PtGe₄ (space group No. 68) by GGA-PBEsol → mean atomic volume 17.5 Å3/atom